Computed values

With r2SCAN+rVV10//rev-vdW-DF2, we obtain for HI dissociation (HI* → H* + I*) on Ni/Si-terminated NiSi(111) carrying 6.0 preadsorbed I per square nanometre (surface cell area 1.16 nm²) (remark: the same calculation in rev-vdW-DF2 missed its lab check on clean surfaces' barriers; the clean surface was searched harder than the layer; the clean surface's value is doubtful) an energy of the transition state less that on the clean surface, both relative to the gas of 0.80 eV.
Calculations on NH$_{3}$(a) → NH$_{2}$(a) + H(a) on Ir(211) precovered with 1.6 hexafluoroacetylacetonato ligands/nm² (1.82 nm² cell, hfac: hexafluoroacetylacetonate) with RPBE//rev-vdW-DF2 (remark: the clean surface's cell may differ in width) yield an energy of the transition state less that on the clean surface, both relative to the gas of -0.09 eV.
Calculations on the reaction Ru(C6H6)(tmm)* → Ru(tmm)* + C6H6* on Ru(0001) precovered with 7.5 CO per nm² (1.59 nm² cell, tmm: trimethylenemethane) with r2SCAN+rVV10//rev-vdW-DF2 (remark: the same calculation in rev-vdW-DF2 missed its lab check on clean surfaces' barriers; the clean surface's value is doubtful; DFT didn't follow the whole path) yield an energy of the transition state less that on the clean surface, both relative to the gas of -0.16 eV.
Calculations on the reaction Rh(C2H4)2(acac)* → Rh(CH3C(O)CHC(CH2)O)(C2H4)2* + H* on Rh(211) precovered with 7.3 CO per nm² (1.78 nm² cell, acac: acetylacetonate) with r2SCAN+rVV10//rev-vdW-DF2 (remark: the same calculation in rev-vdW-DF2 missed its lab check on clean surfaces' barriers; the slab's lower magnetic state isn't used; it binds differently on the clean surface) yield an energy of the transition state less that on the clean surface, both relative to the gas of 1.28 eV.
With r2SCAN+rVV10//rev-vdW-DF2, we obtain for the reaction H2O* + O* → 2 OH* on Si-terminated TaSi2(10-12) precovered with 11.8 O per nm² (surface cell area 1.53 nm²) (remark: the same calculation in rev-vdW-DF2 missed its lab check on clean surfaces' barriers; the layer has a lower arrangement that the search missed; the surface itself rearranges; the layer rearranges into a lower form than its reference; the barrier may be too low, as DFT didn't follow the whole path) an energy of the transition state less that on the clean surface, both relative to the gas of -0.62 eV.
Calculations on the reaction Ti(N(CH3)2)2Cl2* → Ti(CH3NCH2)(N(CH3)2)Cl2* + H* on Al-terminated Al3Ti(110) precovered with 5.0 C2H5 per nm² (surface cell area 1.4 nm²) with optB88-vdW//rev-vdW-DF2 (remark: the same calculation in rev-vdW-DF2 missed its lab check on clean surfaces' barriers; the barrier may be too high, as the path starts above the reactants' lowest state; the program warned about an electronic state; the layer rearranges into a higher form than its reference, and a lower one may exist; it binds differently on the clean surface) yield an energy of the transition state less that on the clean surface, both relative to the gas of 2.01 eV.
Calculations on the reaction Cu(hfac)2* → Cu(CF3C(O)CC(CF3)O)(hfac)* + H* on Al-terminated θ-CuAl2(001) precovered with 2.7 C2H5 per nm² (1.83 nm² cell, hfac: hexafluoroacetylacetonate) with optB88-vdW//rev-vdW-DF2 (remark: the same calculation in rev-vdW-DF2 missed its lab check on clean surfaces' barriers; the surface itself rearranges; a lower path, on which other bonds change too, may exist; it binds differently on the clean surface; further bonds break past the saddle) yield an energy of the transition state less that on the clean surface, both relative to the gas of 0.96 eV.
With optB88-vdW//rev-vdW-DF2, we obtain for the reaction of adsorbed MoCl$_{4}$ with adsorbed H to give adsorbed MoCl$_{3}$ and adsorbed HCl on Mo(321) pre-covered with 10.8 H atoms per nm² (surface cell area 1.11 nm²) (remark: the same calculation in rev-vdW-DF2 missed its lab check on clean surfaces' barriers; the layer rearranges into a higher form than its reference, and a lower one may exist; only an estimate, as no saddle converged; the clean surface's value is doubtful) an energy of the transition state less that on the clean surface, both relative to the gas of 0.84 eV.
With optB88-vdW//rev-vdW-DF2, we obtain for Si$_{3}$H$_{8}$(ads) → SiH$_{3}$SiH$_{2}$SiH$_{2}$(ads) + H(ads) on TiSi$_{2}$(111) (C54 phase, Si termination, I precoverage 5.9 nm⁻²) (surface cell area 1.36 nm²) (remark: the same calculation in rev-vdW-DF2 missed its lab check on clean surfaces' barriers; the layer has a lower arrangement that the search missed; the layer rearranges into a higher form than its reference, and a lower one may exist; it binds differently on the clean surface) an energy of the transition state less that on the clean surface, both relative to the gas of 0.53 eV.
Calculations on the reaction Ni(Me-amd)2* → Ni(CH3NC(CH3)NCH2)(Me-amd)* + H* on Al/Ni-terminated NiAl(110) precovered with 7.3 CH3 per nm² (1.64 nm² cell, Me-amd: N,N'-dimethylacetamidinate) with r2SCAN+rVV10//rev-vdW-DF2 (remark: the same calculation in rev-vdW-DF2 missed its lab check on clean surfaces' barriers; the barrier may be far too high, as the path may not begin at the reactant's lowest pose; the surface itself rearranges; the layer rearranges into a higher form than its reference, and a lower one may exist; the clean surface was searched harder than the layer; it binds differently on the clean surface) yield an energy of the transition state less that on the clean surface, both relative to the gas of 2.69 eV.
Calculations on H loss from adsorbed CoH(PF$_{3}$)$_{4}$ to give Co(PF$_{3}$)$_{4}$* and H* on the Co/Si termination of CoSi(100) after preadsorption of 5.1 P atoms nm⁻² (surface cell area 1.56 nm²) with rev-vdW-DF2 (remark: this method missed its lab check on clean surfaces' barriers; it binds differently on the clean surface; the clean surface's cell may differ in width; the clean surface's value is doubtful) yield an energy of the transition state less that on the clean surface, both relative to the gas of 0.83 eV.
With rev-vdW-DF2, we obtain for the reaction Ru(C6H6)(chd)* → Ru(cyclo[CH2CHCHCHCHCH])(C6H6)* + H* on Al-terminated RuAl(100) precovered with 22.3 Ru per nm² (1.61 nm² cell, chd: 1,3-cyclohexadiene) (remark: this method missed its lab check on clean surfaces' barriers; the barrier may be far too high, as the path may not begin at the reactant's lowest pose; the saddle has no imaginary mode on a rigid slab; the program warned about an electronic state; the search may have missed a lower arrangement of the layer; DFT didn't follow the whole path; it binds differently on the clean surface) an energy of the transition state less that on the clean surface, both relative to the gas of -5.54 eV.
With optB88-vdW//rev-vdW-DF2, we obtain for the reaction Ti(N(CH3)2)2Cl2* → Ti(N(CH3)2)2Cl* + Cl* on Al-terminated γ-TiAl(110) precovered with 3.7 N(CH3)2 per nm² (1.37 nm² cell) (remark: the same calculation in rev-vdW-DF2 missed its lab check on clean surfaces' barriers; the program warned about an electronic state; the layer rearranges into a higher form than its reference, and a lower one may exist; it binds differently on the clean surface) an energy of the transition state less that on the clean surface, both relative to the gas of 2.39 eV.
With RPBE//rev-vdW-DF2, we obtain for SiH$_{4}$* dissociation into SiH$_{3}$* and H* on Si-terminated NbSi$_{2}$(10$\bar{1}$2) with 16.9 preadsorbed Nb atoms per nm² (surface cell area 1.53 nm²) (remark: the surface itself rearranges; counts from the reactant's rearranged layer; the layer is metastable; the clean surface's value is doubtful) an energy of the transition state less that on the clean surface, both relative to the gas of -1.63 eV.
Calculations on Si$_{3}$H$_{8}$* + Br* → SiH$_{3}$SiH$_{2}$SiH$_{2}$* + HBr* on Si-terminated Mo$_{3}$Si(110) with a Br precoverage of 7.4 per nm² (surface cell area 1.35 nm²) with optB88-vdW//rev-vdW-DF2 (remark: the same calculation in rev-vdW-DF2 missed its lab check on clean surfaces' barriers; the barrier may be too high, as the path starts above the reactants' lowest state; the layer rearranges into a higher form than its reference, and a lower one may exist; it binds differently on the clean surface) yield an energy of the transition state less that on the clean surface, both relative to the gas of 3.79 eV.
Calculations on the decomposition of adsorbed Al(CH$_{3}$)$_{2}$Cl to adsorbed Al(CH$_{3}$)Cl and CH$_{3}$ over Al/Ir-terminated IrAl(110) with 15.6 preadsorbed iridium atoms per square nanometer (surface cell area 1.02 nm²) with optB88-vdW//rev-vdW-DF2 (remark: the same calculation in rev-vdW-DF2 missed its lab check on clean surfaces' barriers; the clean surface's value is doubtful; further bonds break past the saddle) yield an energy of the transition state less that on the clean surface, both relative to the gas of -0.56 eV.
Calculations on the reaction MoH2Cp2* → MoH2(cyclo[CCHCHCHCH])(Cp)* + H* on Si-terminated tetragonal MoSi2(112) precovered with 7.3 H per nm² (surface cell area 1.65 nm²) with rev-vdW-DF2 (remark: this method missed its lab check on clean surfaces' barriers; the clean surface's value is doubtful) yield an energy of the transition state less that on the clean surface, both relative to the gas of -0.25 eV.